compound; case; theory; remark; result
bare Ru(0001); "reaction Ru(dmbd)(CO)3 → C9H9O3Ru* + H* (by C-H scission; Ru(dmbd)(CO)3 = tricarbonyl(2,3-dimethylbutadiene)ruthenium) at a full inhibitor layer of acetic acid (bound by AcOH → C2H3O2* + ½ H2; 7.6 per nm²), less one molecule per cell,, 1.57 nm² cell"; rev-vdW-DF2//r2SCAN+rVV10; "not checked against measurements; a product has no bond to the surface, and might desorb"; reaction energy from the separated reactants to the adsorbed products 0.72 eV
the reaction SiH2Cl* → SiHCl* + H* on Cu(111); -; rev-vdW-DF2; not checked against measurements; reaction energy at infinite separation of the adsorbed species 0.07 eV
reaction SiHI* → SiH* + I* on Si-terminated ZrSi2(021) (axes c < a < b); -; optB88-vdW//rev-vdW-DF2; not checked against measurements; reaction energy at infinite separation of the adsorbed species -0.89 eV
SiN_ads → N_ads + Si_ads on the (211) surface of iridium; -; RPBE//rev-vdW-DF2; not checked against measurements; reaction energy at infinite separation of the adsorbed species -0.68 eV
reaction CH2C* → CH2* + C* on Mo/Si-terminated tetragonal MoSi2(110); -; optB88-vdW//rev-vdW-DF2; not checked against measurements; reaction energy at infinite separation of the adsorbed species 0.50 eV
reaction Sc(CH3C(O)CHC(CH2)O)(acac)* → Sc(acac)* + CH3C(O)CHC(CH2)O* on Al/Sc-terminated Al3Sc(111); acac: acetylacetonate; rev-vdW-DF2; this method puts whole depositions too far uphill; reaction energy at infinite separation of the adsorbed species 0.72 eV
clean W(110) surface; reaction aniline → NHPh* + H* (by N-H scission), 1.13 nm² cell; rev-vdW-DF2//r2SCAN+rVV10; not checked against measurements; adsorbed-product state energy with respect to the isolated reactants (with annealing of the surface) -3.40 eV
F-terminated Si(100)-(2×1), one F per dimer atom; "etch step (*Ge)2SiF2 → the surface without it + SiF2(g) (SiF2 leaving; once the site has reacted with 1 F2; Ge in place of three of the site's Si neighbours), 1.18 nm² cell"; HSE06-D3(BJ)//r2SCAN+rVV10; not checked against measurements; reaction energy to the adsorbed products, before desorption 2.53 eV
a-Al2O3 with an OH site density of 7.2 sites/nm²; reaction PH3 → PH2* + H*, 1.11 nm² cell; optB88-vdW//r2SCAN+rVV10; "not checked against measurements; one patch of a glass that a learned potential made; the slab has a lower form"; adsorbed-product state energy with respect to the isolated reactants (with annealing of the surface) 1.20 eV
a-SiO2 with an OH site density of 4.1 sites/nm²; "reaction [C8H11O2Si]* + Ru(tmm)(CO)3 → [C8H11O2Si]Ru(tmm)(CO)2* + CO (Ru(tmm)(CO)3 = tricarbonyl(trimethylenemethane)ruthenium) at a full inhibitor layer of trimethoxy(phenyl)silane (bound by SiPh(OMe)3 + H* → SiC8H11O2* + CH4O; 2.1 per nm²), less one molecule per cell,, 1.45 nm² cell"; HSE06-D3(BJ)//r2SCAN+rVV10; "not checked against measurements; one patch of a glass that a learned potential made; the reference layer relaxed to a lower form; the slab has a lower form"; reaction energy from the separated reactants to the adsorbed products 1.33 eV
the reaction chain-C6* → CCCCC* + C* on Si-terminated MnP-type RhSi(011) (axes b < a < c); chain-C6: a chain of bare carbon atoms; r2SCAN+rVV10//rev-vdW-DF2; not checked against measurements; reaction energy at infinite separation of the adsorbed species 0.98 eV
c-[CH(O)CHCHCHCH]* → CHCHCHCHCHO* on Mo(110); -; rev-vdW-DF2; not checked against measurements; reaction energy at infinite separation of the adsorbed species -0.45 eV
a-HfO2 with an OH site density of 6.7 sites/nm²; "reaction [C2H3O2]* + HfCp2Cl2 → Cl* + [C2H3O2]Hf(C5H5)2Cl* (HfCp2Cl2 = dichlorobis(cyclopentadienyl)hafnium) at a full inhibitor layer of acetic acid (bound by AcOH + OH* → C2H3O2* + H2O; 6.7 per nm²), less one molecule per cell,, 1.19 nm² cell"; optB88-vdW//r2SCAN+rVV10; "not checked against measurements; one patch of a glass that a learned potential made"; reaction energy from the separated reactants to the adsorbed products 0.09 eV
elementary step CH3CH2CH2CH* + * → CH3CH2CH2C* + H* on Rh(111); -; optB88-vdW//rev-vdW-DF2; not checked against measurements; reaction energy at infinite separation of the adsorbed species -0.75 eV
CH3OH dissociation into CH3 and OH on the Al-terminated (110) surface of γ-TiAl; -; RPBE//rev-vdW-DF2; not checked against measurements; reaction energy at infinite separation of the adsorbed species -1.06 eV
dissociation step Mo(NH2)(HI)(ad) → Mo(NH2)(ad) + HI(ad) on β-Mo2N(001) with mixed Mo/N termination; -; optB88-vdW//rev-vdW-DF2; this method puts whole depositions too far uphill; reaction energy at infinite separation of the adsorbed species 0.25 eV
bare C54 TiSi2(001) surface; "reaction [C6H6N]* + MoO2Cl2 → Cl* + [C6H6N]MoO2Cl* at a full inhibitor layer of aniline (bound by aniline → C6H6N* + H*; 4.5 per nm²), 1.57 nm² cell"; optB88-vdW//r2SCAN+rVV10; "not checked against measurements; the slab has a lower form"; "reaction energy from the separated reactants to the adsorbed products -1.51 eV; reaction energy from the separated reactants to the separated products 1.52 eV"
reaction IrF6* + AlH2* → IrF5* + AlH2F* on the Al/Ir-terminated IrAl(110) surface; -; optB88-vdW//rev-vdW-DF2; "this method puts whole depositions too far uphill; the surface itself rearranges; a bond is so stretched that an adsorbate may be little more than its pieces"; reaction energy at infinite separation of the adsorbed species -3.30 eV
CCHCHCCHC* → CCHCHC* + CHC* on Ni(111); -; rev-vdW-DF2; not checked against measurements; reaction energy at infinite separation of the adsorbed species 0.17 eV
dissociation of adsorbed CH3C(O)CHC(CH2)O into CH3CCHC(CH2)O* and O* on Al-terminated θ-CuAl2(001); -; rev-vdW-DF2; not checked against measurements; reaction energy at infinite separation of the adsorbed species -1.12 eV